Calculations on Ag at the coincidence interface of Cu(111) with N-terminated wurtzite AlN(000-1) (one solute atom per 0.72 nm², matched at 13:9 surface cells, rotated by 13.9°, AlN strained by -2.2% and -2.2%) with PBEsol (remark: the same calculation in r2SCAN missed its lab check; an idealized interface, with no sites tried inside the AlN; the fracture surfaces are metastable; the conductor would break within itself first) yield a Rice-Wang change in the work of separation per solute atom (negative if embrittling) (solute on the Cu fracture surface) of -0.48 eV. Calculations on gaseous RhCp(CO)(N2)⁻ (doublet, in loosely held pieces, anion of: carbonyl(cyclopentadienyl)(dinitrogen)rhodium) with ωB97X-D3(BJ) yield a zero-point energy of 2.624 eV. Calculations on a Ga atom (with a share of the trapped electrons; neighbours O at 1.89, 1.94 and 1.97 Å; nearest metal Zn at 2.36 Å; 2.51 Å from the defect) at interstitial H (charge -1; as a hydroxyl; nearest metals Ga at 2.3 Å, Ga at 2.5 Å, Ga at 2.6 Å, Zn at 3.1 Å and Zn at 3.1 Å) in amorphous Ga-Zn oxide (Ga:Zn = 1:2) with LAK ΔSCF on r2SCAN geometries (remark: not checked against measurements; a learned potential made the glass; metals trap two of the electrons, and in HSE06 such forms are almost never as stable as charge +1; without the cell's charged background, about 0.2 eV higher per unit of positive charge) yield a core-level Ga 2p binding-energy shift (relative to its element's mean in the defect-free film) of -0.83 eV. Calculations on the reaction MoF6 → MoF5* + F* at a full inhibitor layer of bis(dimethylamino)dimethylsilane (bound by SiMe2(NMe2)2 + H* → SiC4H12N* + C2H7N; 2.1 per nm²), less one molecule per cell, on amorphous SiO2 with 4.1 OH per 100 Å² of surface (supercell area of 1.45 nm²) with HSE06-D3(BJ)//r2SCAN+rVV10 (remark: not checked against measurements; a product has no bond to the surface, and might desorb; one patch of a glass that a learned potential made; the reference layer relaxed to a lower form; the slab has a lower form) yield a reaction energy (from the separated reactants to the adsorbed products) of -0.94 eV. With r2SCAN, we obtain for an In atom (bonded to 6 O; 2.77 Å from the defect) at interstitial H (charge +1; as a hydroxyl; nearest metals Zn at 2.4 Å, In at 2.6 Å, In at 2.7 Å, In at 2.8 Å and In at 2.8 Å) in amorphous InGaZnO4 (cooled at 3 K/ps) (remark: such values missed their lab check, which had only other elements; a learned potential made the glass) a quadrupole coupling C_Q of ¹¹⁵In of -204 MHz and a field-gradient asymmetry η of 0.24. With transition-state theory on rev-vdW-DF2//r2SCAN+rVV10, we obtain for the reaction OH* + EtOH → OEt* + H2O (EtOH = ethanol) on amorphous TiO2 with 4.1 OH per 100 Å² of surface (surface cell area 1.46 nm², p = 10 Pa) (remark: this method missed its lab check on sticking probabilities; a lower path may exist; one patch of a glass that a learned potential made; the saddle may be that of another motion) a log10 of the net rate per site in s⁻¹, ignoring competing reactions (150 °C) of 3.8, a log10 of the net rate per site in s⁻¹, ignoring competing reactions (250 °C) of 3.8, a log10 of the net rate per site in s⁻¹, ignoring competing reactions (350 °C) of 3.7 and a log10 of the net rate per site in s⁻¹, ignoring competing reactions (450 °C) of 3.6. With HSE06, we obtain for an indium substitutional on hafnium in monoclinic hafnium(IV) oxide (spin state with total moment 2 μB for defect charge +1 and 1 μB for defect charge 0) (remark: the same atoms are lower as another defect; the host also self-traps holes; from an extrapolated curve; such barriers missed their lab check, and real ones can be far lower) a classical capture barrier from the configuration-coordinate curves (hole capture at charge 0) of 0.11 eV and a Marcus capture barrier (hole capture at charge 0) of 0.12 eV. Calculations on the reaction Ir(CF3C(O)CC(CF3)O)* → Ir* + CF3C(O)CC(CF3)O* on Ir(111) with RPBE//rev-vdW-DF2 (remark: this method puts whole depositions too far uphill) yield a reaction energy (each species adsorbed separately) of 0.12 eV.